DFT results

Task: estimate the AMSET in r²SCAN with spin-orbit coupling result for ilmenite-type GeO3Zn (temperature: 300, carriers: electrons, doping: 19).
Answer: mobility of electrons at 300 K by AMSET 220 cm²/(V s), Seebeck coefficient with 10¹⁹ electrons per cm³ at 300 K by AMSET -110 μV/K and peak power factor with electrons at 300 K by AMSET 3.3 μW/(cm K²)

Q: What does AMSET in r²SCAN give for monoclinic AlRb6Sb3 (No. 11) (temperature: 300, carriers: electrons, doping: 19)?
A: The mobility of electrons at 300 K by AMSET is 60 cm²/(V s), the Seebeck coefficient with 10¹⁹ electrons per cm³ at 300 K by AMSET is -145 μV/K and the peak power factor with electrons at 300 K by AMSET is 4.8 μW/(cm K²).

Task: estimate the AMSET (r²SCAN's bands fitted to HSE06's, without spin-orbit coupling) result for ScAlCO (P63mc) (temperature: 300, bands: hse06, carriers: electrons, doping: 19).
Answer: mobility of electrons at 300 K by AMSET 151 cm²/(V s), mobility of electrons at 300 K by AMSET along the second-best axis 207 cm²/(V s), share of polar phonons in the pure crystal's scattering of electrons at 300 K 85 %, rate at which polar phonons scatter electrons in the pure crystal at 300 K 16.5 per ps, mobility with 10¹⁹ electrons per cm³ at 300 K by AMSET 99 cm²/(V s) and conductivity with 10¹⁹ electrons per cm³ at 300 K by AMSET 159 S/cm

Q: What does AMSET (r²SCAN's bands fitted to HSE06's, without spin-orbit coupling) give for tetragonal AgAlHg2Te4 (No. 121) (temperature: 300, bands: hse06, carriers: electrons, doping: 19)?
A: The mobility of electrons at 300 K by AMSET is 622 cm²/(V s), the mobility of electrons at 300 K by AMSET along the second-best axis is 629 cm²/(V s), the share of polar phonons in the pure crystal's scattering of electrons at 300 K is 98 %, the rate at which polar phonons scatter electrons in the pure crystal at 300 K is 33.1 per ps, the mobility with 10¹⁹ electrons per cm³ at 300 K by AMSET is 883 cm²/(V s) and the conductivity with 10¹⁹ electrons per cm³ at 300 K by AMSET is 1415 S/cm.

Task: estimate the AMSET without the carriers' screening of phonons (r²SCAN's bands fitted to HSE06's, with spin-orbit coupling) result for monoclinic GeSc2Te4 (No. 12).
Answer: mobility of electrons at 300 K by AMSET 86 cm²/(V s), peak power factor with electrons at 300 K by AMSET 16.7 μW/(cm K²), Seebeck coefficient with 10¹⁹ electrons per cm³ at 300 K by AMSET -269 μV/K, peak figure of merit with electrons at 300 K for an assumed lattice 0.32, mobility of electrons at 300 K by AMSET along the second-best axis 72 cm²/(V s) and rate at which polar phonons scatter electrons in the pure crystal at 300 K 60.8 per ps

Q: What does AMSET without the carriers' screening of phonons (r²SCAN's bands fitted to HSE06's, with spin-orbit coupling) give for triclinic Se9Ta2 (No. 2)?
A: The mobility of electrons at 300 K by AMSET is 13 cm²/(V s), the peak power factor with electrons at 300 K by AMSET is 7.7 μW/(cm K²), the Seebeck coefficient with 10¹⁹ electrons per cm³ at 300 K by AMSET is -418 μV/K, the peak figure of merit with electrons at 300 K for an assumed lattice is 0.20, the mobility of electrons at 300 K by AMSET along the second-best axis is 8 cm²/(V s) and the rate at which polar phonons scatter electrons in the pure crystal at 300 K is 95.3 per ps.

Q: What does AMSET (r²SCAN's bands fitted to HSE06's, with spin-orbit coupling) give for Sc4C3 (I-43d) (temperature: 300, bands: hse06, carriers: electrons, doping: 19)?
A: The mobility of electrons at 300 K by AMSET is 244 cm²/(V s), the mobility of electrons at 300 K by AMSET along the second-best axis is 244 cm²/(V s), the share of polar phonons in the pure crystal's scattering of electrons at 300 K is 87 %, the rate at which polar phonons scatter electrons in the pure crystal at 300 K is 16.1 per ps, the mobility with 10¹⁹ electrons per cm³ at 300 K by AMSET is 227 cm²/(V s) and the conductivity with 10¹⁹ electrons per cm³ at 300 K by AMSET is 364 S/cm.

Q: What does AMSET in r²SCAN give for CuZn2AlS4 (I-42m) (temperature: 300, carriers: electrons, doping: 19)?
A: The mobility of electrons at 300 K by AMSET is 303 cm²/(V s), the Seebeck coefficient with 10¹⁹ electrons per cm³ at 300 K by AMSET is -134 μV/K and the peak power factor with electrons at 300 K by AMSET is 5.6 μW/(cm K²).

Task: estimate the AMSET without the carriers' screening of phonons (r²SCAN's bands fitted to HSE06's, with spin-orbit coupling) result for chalcopyrite N2NaP.
Answer: mobility of electrons at 300 K by AMSET 35 cm²/(V s), peak power factor with electrons at 300 K by AMSET 1.8 μW/(cm K²), Seebeck coefficient with 10¹⁹ electrons per cm³ at 300 K by AMSET -236 μV/K, peak figure of merit with electrons at 300 K for an assumed lattice 0.05, mobility of electrons at 300 K by AMSET along the second-best axis 27 cm²/(V s) and rate at which polar phonons scatter electrons in the pure crystal at 300 K 46.6 per ps

Q: What does AMSET without the carriers' screening of phonons (r²SCAN's bands fitted to HSE06's, with spin-orbit coupling) give for orthorhombic MgGeN2 (Pna21)?
A: The mobility of electrons at 300 K by AMSET is 634 cm²/(V s), the peak power factor with electrons at 300 K by AMSET is 4.5 μW/(cm K²), the Seebeck coefficient with 10¹⁹ electrons per cm³ at 300 K by AMSET is -118 μV/K, the peak figure of merit with electrons at 300 K for an assumed lattice is 0.13, the mobility of electrons at 300 K by AMSET along the second-best axis is 627 cm²/(V s) and the rate at which polar phonons scatter electrons in the pure crystal at 300 K is 6.3 per ps.

Task: estimate the AMSET without the carriers' screening of phonons (r²SCAN's bands fitted to HSE06's, with spin-orbit coupling) result for monoclinic Ca2P2Se6 (No. 14) (temperature: 300, bands: hse06, carriers: electrons, doping: 19).
Answer: mobility of electrons at 300 K by AMSET 6 cm²/(V s), mobility of electrons at 300 K by AMSET along the second-best axis 4 cm²/(V s), share of polar phonons in the pure crystal's scattering of electrons at 300 K 98 %, rate at which polar phonons scatter electrons in the pure crystal at 300 K 190.9 per ps, mobility with 10¹⁹ electrons per cm³ at 300 K by AMSET 5 cm²/(V s) and conductivity with 10¹⁹ electrons per cm³ at 300 K by AMSET 8 S/cm

Q: What does AMSET without the carriers' screening of phonons (r²SCAN's bands fitted to HSE06's, with spin-orbit coupling) give for chalcopyrite As2GeZn?
A: The mobility of electrons at 300 K by AMSET is 11117 cm²/(V s), the Seebeck coefficient with 10¹⁹ electrons per cm³ at 300 K by AMSET is -62 μV/K, the mobility of electrons at 300 K by AMSET along the second-best axis is 10201 cm²/(V s), the rate at which polar phonons scatter electrons in the pure crystal at 300 K is 2.1 per ps, the share of polar phonons in the pure crystal's scattering of electrons at 300 K is 90 % and the conductivity with 10¹⁹ electrons per cm³ at 300 K by AMSET is 2323 S/cm.

Task: estimate the AMSET without the carriers' screening of phonons (r²SCAN's bands fitted to HSE06's, with spin-orbit coupling) result for rhombohedral S2Sb2Te (No. 160).
Answer: mobility of electrons at 300 K by AMSET 143 cm²/(V s), peak power factor with electrons at 300 K by AMSET 4.0 μW/(cm K²), Seebeck coefficient with 10¹⁹ electrons per cm³ at 300 K by AMSET -150 μV/K, peak figure of merit with electrons at 300 K for an assumed lattice 0.11, mobility of electrons at 300 K by AMSET along the second-best axis 184 cm²/(V s) and rate at which polar phonons scatter electrons in the pure crystal at 300 K 44.8 per ps

Task: estimate the AMSET in r²SCAN with spin-orbit coupling result for Ba2Sc2O5 (Ima2) (temperature: 300, carriers: electrons, doping: 19).
Answer: mobility of electrons at 300 K by AMSET 25 cm²/(V s), Seebeck coefficient with 10¹⁹ electrons per cm³ at 300 K by AMSET -212 μV/K and peak power factor with electrons at 300 K by AMSET 3.5 μW/(cm K²)

Task: estimate the AMSET without the carriers' screening of phonons (r²SCAN's bands fitted to HSE06's, with spin-orbit coupling) result for cubic Be4SeTe3 (No. 215) (temperature: 300, bands: hse06, carriers: electrons, doping: 19).
Answer: mobility of electrons at 300 K by AMSET 413 cm²/(V s), mobility of electrons at 300 K by AMSET along the second-best axis 413 cm²/(V s), share of polar phonons in the pure crystal's scattering of electrons at 300 K 80 %, rate at which polar phonons scatter electrons in the pure crystal at 300 K 8.1 per ps, mobility with 10¹⁹ electrons per cm³ at 300 K by AMSET 106 cm²/(V s) and conductivity with 10¹⁹ electrons per cm³ at 300 K by AMSET 169 S/cm

Task: estimate the AMSET without the carriers' screening of phonons (r²SCAN's bands fitted to HSE06's, with spin-orbit coupling) result for Mg4Te3Se (P-43m) (temperature: 300, bands: hse06, carriers: electrons, doping: 19).
Answer: mobility of electrons at 300 K by AMSET 194 cm²/(V s), mobility of electrons at 300 K by AMSET along the second-best axis 194 cm²/(V s), share of polar phonons in the pure crystal's scattering of electrons at 300 K 94 %, rate at which polar phonons scatter electrons in the pure crystal at 300 K 37.4 per ps, mobility with 10¹⁹ electrons per cm³ at 300 K by AMSET 89 cm²/(V s) and conductivity with 10¹⁹ electrons per cm³ at 300 K by AMSET 143 S/cm